- SnBiSbTe4 [R3m], neutral Sb vacancy, 28-atom cell, from the pure elements: vdW-DF-C09 (remark: doubtful: it includes the strain energy of another functional's geometry) formation energy E_f 1.6 eV
- RuPtCu2Al8 [#21], neutral Al monovacancy (next to 11 Al, 2 Cu and 2 Pt), 36-atom simulation cell, with respect to the elemental phases: DFT-PBE (remark: doubtful: it includes the strain energy of another functional's geometry) formation energy E_f 1.2 eV
- LiLa4AuO8 [#65], neutral Au-on-La antisite (site 2 of 2), 28-atom simulation cell, with respect to the elemental phases: MACE-MPA-0 (machine-learned potential) formation energy E_f 8.6 eV
- Li3Bi [#194], neutral Bi monovacancy, 24-atom supercell, Li-rich conditions: PBE+D3 formation energy E_f 0.9 eV
- InAlN2 [P3m1], neutral Al vacancy (site 1 of 3), 36-atom cell, from the pure elements: DFT-PBE formation energy E_f 8.3 eV
- ordered CdSe0.75S0.25 [#221], neutral Se monovacancy, 32-atom simulation cell, with respect to the elemental phases: DFT-PBEsol (remark: doubtful: it includes the strain energy of another functional's geometry) formation energy E_f 2.0 eV
- TiMoN2 [#156], neutral Mo monovacancy (site 1 of 2), 32-atom simulation cell, with respect to the elemental phases: DFT-PBE (remark: doubtful: it includes the strain energy of another functional's geometry) formation energy E_f 1.7 eV
- Ta3AlC2 [P63/mmc], neutral Ta vacancy (3-fold site), 48-atom cell, from the pure elements: DFT-r2SCAN formation energy E_f 3.5 eV
- Al6P5As [#25], neutral H interstitial defect, 24-atom simulation cell, with respect to the elemental phases: DFT-r2SCAN (remark: doubtful: it includes the strain energy of another functional's geometry) formation energy E_f 2.1 eV
- InP [#119], neutral In monovacancy, In-rich chemical potentials, 32 atoms per supercell, biaxial ε∥ = +2% in (001): DFT-PBEsol (remark: doubtful) formation energy E_f 4.0 eV
- VCr2SeSTe4, neutral Te-on-Cr antisite (6-fold site) in a sheet, 27-atom simulation cell, with respect to the elemental phases: DFT-PBEsol (remark: not the ground state; doubtful) formation energy E_f 1.4 eV
- Mg3S2Se [I-4m2], neutral O interstitial, 30-atom cell, from the pure elements: MACE-MPA-0 (machine-learned potential) formation energy E_f -0.8 eV
- LiMnAs [#129], neutral Mn-on-As antisite, 24-atom simulation cell, with respect to the elemental phases: DFT-r2SCAN (remark: doubtful: it includes the strain energy of another functional's geometry) formation energy E_f 6.8 eV
- WTaN2 [#187], neutral N monovacancy, 36-atom simulation cell, with respect to the elemental phases: DFT-PBEsol formation energy E_f 1.7 eV
- GaAl2PAs2 [#156], neutral Ga monovacancy, 24-atom simulation cell, with respect to the elemental phases: PET-MAD-S 1.6 (machine-learned potential) formation energy E_f 3.8 eV
- TiNbAl6 [C2/m], neutral Al vacancy (next to 8 Al, 1 Nb and 3 Ti), 24-atom cell, from the pure elements: SCAN (remark: doubtful: it includes the strain energy of another functional's geometry) formation energy E_f 2.8 eV
- HfZrTiN3 [#156], neutral Ti-on-Hf antisite, 24-atom simulation cell, with respect to the elemental phases: r2SCAN+SOC (remark: doubtful: it includes the strain energy of another functional's geometry) formation energy E_f 0.0 eV
- Ge2Si [P3m1], neutral Ge vacancy (next to 1 Ge and 3 Si), 24-atom cell, Ge-rich: DFT-PBEsol (remark: doubtful: it includes the strain energy of another functional's geometry) formation energy E_f 2.2 eV
- Fe3AlH [#221], neutral H monovacancy, 40-atom simulation cell, with respect to the elemental phases: MACE-MPA-0 (machine-learned potential) formation energy E_f 0.2 eV
- LaLuRh6B4 [#191], neutral B monovacancy (site 2 of 2), 36-atom simulation cell, with respect to the elemental phases: MACE-MPA-0 (machine-learned potential) formation energy E_f 0.9 eV
- Mg5ZnO6 [#65], neutral O monovacancy (site 3 of 4), 24-atom simulation cell, with respect to the elemental phases: SevenNet-l3i5 (machine-learned potential) formation energy E_f 5.5 eV
- ZrPCl [#156], neutral Cl monovacancy, 27-atom supercell at +0.8% equibiaxial strain parallel to (0001), pure elements as reservoirs: PBE+D3(BJ) formation energy E_f 4.0 eV
- beta-Mg2P2O7, neutral O monovacancy (site 2 of 3), 33-atom simulation cell, with respect to the elemental phases: MACE-MPA-0 (machine-learned potential) formation energy E_f 4.1 eV
- ordered W0.5Mo0.5Si2 [#59], neutral B interstitial defect, 24-atom simulation cell, with respect to the elemental phases: DFT-PBE formation energy E_f 3.0 eV